Computed values

Q: What does r2SCAN+rVV10 give for Ni on the Li site ($\mathrm{Ni_{Li}}$) (3-fold site) in SnCaLi (space group P$\bar{6}$m2) (site fraction 1/12)?
A: The substitution energy E$_{sub}$ is 1.3 eV.

Q: What does DFT-PBEsol give for Al on the Hg site ($\mathrm{Al_{Hg}}$) (next to 1 Se and 3 Te) in ordered HgSe$_{0.5}$Te$_{0.5}$ (space group R3m) (site fraction 1/14)?
A: The substitution energy E$_{sub}$ is -0.8 eV.

Task: estimate the PET-MAD-S 1.6 (machine-learned potential) result for W on the Zr site ($\mathrm{W_{Zr}}$) in ordered Zr$_{0.5}$Ti$_{0.5}$N (space group P3m1) (site fraction 1/9).
Answer: substitution energy E$_{sub}$ 3.0 eV

Task: estimate the PET-OMat-S (machine-learned potential) result for B substituting for C (site 2 of 2) in Nb4C3 (space group R-3m) (1 in 12).
Answer: substitution energy E$_{sub}$ 0.1 eV

Q: What does SCAN give for As on the Si site ($\mathrm{As_{Si}}$) (site 1 of 2) in Ti$_{3}$TaSi$_{4}$ (space group Pmmm) (site fraction 1/16) (remark: doubtful: it includes the strain energy of another functional's geometry)?
A: The substitution energy E$_{sub}$ is -0.1 eV.

Q: What does DFT-PBE give for In on the Sn site ($\mathrm{In_{Sn}}$) in SnAg$_{6}$Sb (space group Pmm2) (site fraction 1/4)?
A: The substitution energy E$_{sub}$ is -0.1 eV.

Task: estimate the DFT-PBEsol result for Ga on the Si site ($\mathrm{Ga_{Si}}$) in ordered Ge$_{1.5}$Si$_{1.5}$N$_{4}$ (space group R$\bar{3}$m) (site fraction 1/6).
Answer: substitution energy E$_{sub}$ 3.8 eV

Q: What does DFT-PBE give for Si substituting for N (site 3 of 4) in Al2TaNbN4O2 (space group P1) (1 in 12) (remark: doubtful: it includes the strain energy of another functional's geometry)?
A: The substitution energy E$_{sub}$ is 4.9 eV.

Task: estimate the PET-OMat-S (machine-learned potential) result for Hg on the Na site ($\mathrm{Hg_{Na}}$) in calcite-type sodium nitrate (site fraction 1/8).
Answer: substitution energy E$_{sub}$ 4.2 eV

Q: What does DFT (LDA) give for Zr on the Sc site ($\mathrm{Zr_{Sc}}$) in InAlGaScO$_{6}$ (space group R3) (site fraction 1/4)?
A: The substitution energy E$_{sub}$ is 1.8 eV.

Q: What does r2SCAN+rVV10 give for Mn on the Fe site ($\mathrm{Mn_{Fe}}$) in α-bismuth ferrite (site fraction 1/6) (remark: doubtful: it includes the strain energy of another functional's geometry)?
A: The substitution energy E$_{sub}$ is -0.9 eV.

Task: estimate the DFT-PBEsol result for Al substituting for Y in A-type Y2O3 (space group P-3m1) (1 in 18) (remark: doubtful: it includes the strain energy of another functional's geometry).
Answer: substitution energy E$_{sub}$ 2.4 eV

Task: estimate the DFT (r2SCAN) result for Sr on the La site ($\mathrm{Sr_{La}}$) in Pd$_{2}$LaGe$_{2}$ (space group I4/mmm) (site fraction 1/5).
Answer: substitution energy E$_{sub}$ 0.9 eV

Q: What does PET-OMat-S+D3(BJ) (machine-learned potential) give for Ga on the Ge site ($\mathrm{Ga_{Ge}}$) in ordered Ge$_{0.5}$Si$_{0.5}$C (space group P$\bar{6}$m2) (site fraction 1/9)?
A: The substitution energy E$_{sub}$ is 0.8 eV.

Q: What does r2SCAN+rVV10 give for Ge on the In site ($\mathrm{Ge_{In}}$) in ordered In$_{0.5}$Al$_{0.5}$As$_{0.5}$Sb$_{0.5}$ (space group P3m1) (site fraction 1/9) (remark: doubtful: it includes the strain energy of another functional's geometry)?
A: The substitution energy E$_{sub}$ is 1.4 eV.

Q: What does rev-vdW-DF2 give for As substituting for Se (next to 3 Hf) in HfTaSe4 (space group P-3m1) (1 in 16)?
A: The substitution energy E$_{sub}$ is 1.7 eV.

Task: estimate the r2SCAN+D3(BJ)-ATM+SOC result for Cl on the C site ($\mathrm{Cl_{C}}$) (site 2 of 3) in W$_{2}$Zr$_{2}$C$_{3}$ (space group R3m) (site fraction 1/12) (remark: doubtful: it includes the strain energy of another functional's geometry).
Answer: substitution energy E$_{sub}$ 1.6 eV

Task: estimate the DFT-PBEsol result for Te on the Bi site ($\mathrm{Te_{Bi}}$) in BiCdCaF (space group P4/nmm) (site fraction 1/8).
Answer: substitution energy E$_{sub}$ -0.2 eV

Q: What does PBE+rVV10L give for a substitutional N impurity ($\mathrm{N_{C}}$) in carbon (space group Fmmm) (site fraction 1/48) (remark: doubtful: it includes the strain energy of another functional's geometry)?
A: The substitution energy E$_{sub}$ is 0.6 eV.

Task: estimate the DFT-PBEsol result for C on the Se site ($\mathrm{C_{Se}}$) in PdTeSe (space group P3m1) (site fraction 1/9).
Answer: substitution energy E$_{sub}$ 4.6 eV

Task: estimate the PBE+D3 result for Sb substituting for Sn in GeSiCSn (space group P3m1) (1 in 9) (remark: doubtful: it includes the strain energy of another functional's geometry).
Answer: substitution energy E$_{sub}$ 1.3 eV

Q: What does DFT (r2SCAN) give for Sb substituting for Ge in B20 RhGe (space group P213) (1 in 16)?
A: The substitution energy E$_{sub}$ is 0.7 eV.

Q: What does DFT-PBEsol give for the point defect Se_Br in Sn₂RbAsBr₂ (space group P6̄m2) (1 out of 8) (remark: doubtful)?
A: The substitution energy E$_{sub}$ is 1.0 eV.

Q: What does MACE-MPA-0 (machine-learned potential) give for Si on the In site ($\mathrm{Si_{In}}$) in ordered In$_{0.5}$Al$_{0.5}$N (space group R3m) (site fraction 1/7)?
A: The substitution energy E$_{sub}$ is -3.7 eV.